First-principles data

1. diamond cubic Si, Zn_Si–Feᵢ center, charge -1, spin 3/2, about C3v symmetry, nucleus: Fe with 1 Zn at 2.46 Å and 9 Si at 2.46 to 2.81 Å, part of the defect and with the most spin: hybrid DFT (HSE06) spin-up minus spin-down electron count in the atom's Voronoi cell 2.818 electrons, s-projected spin magnetization within the atom's PAW sphere 0.018 electrons, atomic p spin population ρp (PAW sphere) 0.018 electrons, Nd↑ − Nd↓ in the atom's PAW sphere 2.744 electrons
2. α-Al2O3 (space group R-3c), C on Al's site next to interstitial H, charge +1, spin 1/2, about C1 symmetry, nucleus: C with 3 O at 1.38 to 1.40 Å, part of the defect and with the most spin: r2SCAN on HSE06 geometries (remark: this charge is never the stable one) spin-up minus spin-down electron count in the atom's Voronoi cell 0.679 electrons
3. quartz (SiO₂) (space group P3₂21), Oᵢ center, charge +1, spin 1/2, about C1 symmetry, nucleus: Si with 4 O at 1.60 to 1.63 Å, 4.03 Å from the atom with the most spin: DD-PBE0 on HSE06 geometries spin-up minus spin-down electron count in the atom's Voronoi cell 0.000 electrons
4. HfSiO4 (space group I41/amd), Si on Hf's site, charge +2, spin 1, about C1 symmetry, nucleus: Si with 4 O at 1.60 to 1.72 Å, 1.72 Å from the atom with the most spin: DD-PBE0 on HSE06 geometries (remark: a lower, rearranged state exists) spin-up minus spin-down electron count in the atom's Voronoi cell -0.008 electrons
5. zinc-blende SiGe, Cu_Si center, an ordered alloy, charge -2, spin 1/2, about Cs symmetry, nucleus: Ge with 1 Cu at 2.36 Å and 3 Si at 2.38 to 2.41 Å, with the most spin: hybrid DFT (HSE06) spin-up minus spin-down electron count in the atom's Voronoi cell 0.206 electrons, s-projected spin magnetization within the atom's PAW sphere 0.029 electrons, atomic p spin population ρp (PAW sphere) 0.106 electrons
6. 4H-SiC (space group P63mc), O on C's site next to a vacancy of Si, 4H polytype, charge 0, spin 1, on the hexagonal site of C and the quasi-cubic site of Si, about Cs symmetry, nucleus: Si with 4 C at 1.84 to 1.90 Å, 1.84 Å from the atom with the most spin, mean of 2 alike: hybrid DFT (HSE06) spin-up minus spin-down electron count in the atom's Voronoi cell 0.016 electrons, s-projected spin magnetization within the atom's PAW sphere -0.003 electrons, atomic p spin population ρp (PAW sphere) -0.004 electrons, Nd↑ − Nd↓ in the atom's PAW sphere 0.011 electrons
7. monoclinic ZrO2 (space group P21/c), N on O's site next to interstitial H, charge -1, spin 1/2, on the O site with 3 Zr at a mean 2.09 Å, about C1 symmetry, nucleus: Zr with 7 O at 2.09 to 2.27 Å, 3.3 Å from the atom with the most spin: hybrid DFT (HSE06) (remark: this charge is never the stable one) spin-up minus spin-down electron count in the atom's Voronoi cell 0.170 electrons, s-projected spin magnetization within the atom's PAW sphere 0.013 electrons, atomic p spin population ρp (PAW sphere) 0.001 electrons, Nd↑ − Nd↓ in the atom's PAW sphere 0.121 electrons, f-orbital spin population in the atom's PAW sphere 0.001 electrons
8. wurtzite ZnO, Ru_Zn center, charge +3, spin 1/2, about Cs symmetry, nucleus: Ru with 5 O at 1.77 to 2.08 Å, part of the defect and with the most spin: DD-PBE0 on HSE06 geometries spin-up minus spin-down electron count in the atom's Voronoi cell 0.712 electrons
9. monoclinic HfO₂ (space group P2₁/c), Al_Hf–F_O center, charge +1, spin 1/2, on the O site with 3 Hf at a mean 2.08 Å, about C1 symmetry, nucleus: Hf with 7 O at 2.04 to 2.21 Å, 2.21 Å from the atom with the most spin: hybrid DFT (HSE06) (remark: a lower, rearranged state exists) spin-up minus spin-down electron count in the atom's Voronoi cell -0.010 electrons, atomic p spin population ρp (PAW sphere) -0.001 electrons, Nd↑ − Nd↓ in the atom's PAW sphere -0.009 electrons
10. cubic InP (space group F4̄3m), V_P center, charge +2, spin 1/2, about C3v symmetry, nucleus: In with 3 P at 2.51 Å, 4.64 Å from the atom with the most spin: hybrid DFT (HSE06) (remark: this charge is never the stable one) spin-up minus spin-down electron count in the atom's Voronoi cell 0.144 electrons, s-projected spin magnetization within the atom's PAW sphere 0.005 electrons, atomic p spin population ρp (PAW sphere) 0.058 electrons, Nd↑ − Nd↓ in the atom's PAW sphere 0.003 electrons
11. rutile SnO2 (space group P42/mnm), Al on Sn's site next to a vacancy of O, charge +2, spin 1/2, about Cs symmetry, nucleus: Sn with 6 O at 2.04 to 2.08 Å, 4.63 Å from the atom with the most spin: DD-PBE0 on HSE06 geometries spin-up minus spin-down electron count in the atom's Voronoi cell 0.000 electrons
12. InGaZnO₄ (space group P2/m), W_In–V_In center, Ga and Zn ordered in rows, charge +1, spin 1/2, on the In site with 6 O at a mean 2.19 Å and the In site with 6 O at a mean 2.19 Å, about C1 symmetry, nucleus: In with 6 O at 2.14 to 2.22 Å, 5.06 Å from the atom with the most spin: PBEsol on HSE06 geometries spin-up minus spin-down electron count in the atom's Voronoi cell 0.000 electrons
13. Si2N2O (space group Cmc21), O on N's site next to interstitial H, charge -1, spin 1/2, about C1 symmetry, nucleus: Si with 1 H at 1.47 Å, 1 O at 1.66 Å, 2 N at 1.80 to 1.81 Å and 1 Si at 2.48 Å, 2.48 Å from the atom with the most spin: DD-PBE0 on HSE06 geometries (remark: this charge is never the stable one) spin-up minus spin-down electron count in the atom's Voronoi cell 0.163 electrons
14. diamond (C), F_C center, charge +2, spin 1/2, about C3v symmetry, nucleus: C with 3 C at 1.47 to 1.48 Å, with the most spin, mean of 3 alike: r2SCAN on HSE06 geometries spin-up minus spin-down electron count in the atom's Voronoi cell 0.293 electrons
15. β-Si₃N₄ (space group P6₃/m), C_N–Hᵢ center, charge -1, spin 1/2, on the N site with 3 Si at a mean 1.74 Å, about Cs symmetry, nucleus: Si with 4 N at 1.70 to 1.73 Å, 3.12 Å from the atom with the most spin: hybrid DFT (HSE06) (remark: this charge is never the stable one) spin-up minus spin-down electron count in the atom's Voronoi cell 0.031 electrons, s-projected spin magnetization within the atom's PAW sphere 0.013 electrons, atomic p spin population ρp (PAW sphere) 0.016 electrons, Nd↑ − Nd↓ in the atom's PAW sphere 0.002 electrons
16. cubic Y₂O₃ (space group Ia3̄), Oᵢ center, charge +1, spin 1/2, about C1 symmetry, nucleus: Y with 6 O at 2.16 to 2.32 Å, 2.29 Å from the atom with the most spin: hybrid DFT (HSE06) spin-up minus spin-down electron count in the atom's Voronoi cell -0.005 electrons, s-projected spin magnetization within the atom's PAW sphere -0.001 electrons, atomic p spin population ρp (PAW sphere) -0.003 electrons, Nd↑ − Nd↓ in the atom's PAW sphere -0.006 electrons
17. zinc-blende GaP, Gaᵢ center, charge 0, spin 1/2, about Cs symmetry, nucleus: P with 5 Ga at 2.37 to 2.62 Å, 2.43 Å from the atom with the most spin, mean of 2 alike: PBEsol on HSE06 geometries (remark: this charge is never the stable one; the state is in doubt) spin-up minus spin-down electron count in the atom's Voronoi cell 0.039 electrons
18. HfZrO₄ (space group Pc), Nᵢ center, polar orthorhombic phase, Hf and Zr in alternate (001) planes, charge +2, spin 1/2, about C1 symmetry, nucleus: Hf with 7 O at 2.07 to 2.30 Å, 3.09 Å from the atom with the most spin: hybrid DFT (HSE06) spin-up minus spin-down electron count in the atom's Voronoi cell 0.010 electrons, s-projected spin magnetization within the atom's PAW sphere 0.001 electrons, atomic p spin population ρp (PAW sphere) 0.002 electrons, Nd↑ − Nd↓ in the atom's PAW sphere 0.007 electrons